AgTaS2 (No. 194) by r2SCAN meta-GGA → K_0 103 GPa
K3InP2 (Ibam) by r2SCAN+rVV10 → K_0 21 GPa
Ca3Si2As4 (P21/c) by r2SCAN meta-GGA → K_0 54 GPa
FeF4 (iron(IV) fluoride) (No. 19) by r2SCAN+U → K_0 30 GPa
La6ScMg5 (No. 65) by r2SCAN meta-GGA → K_0 34 GPa
AlRuO4 (No. 14) by r2SCAN meta-GGA → K_0 234 GPa
NbCoNi2 (No. 38) by r2SCAN meta-GGA → K_0 210 GPa
ordered NaIn0.5Al0.5S2 (No. 82) by r2SCAN+rVV10 → K_0 34 GPa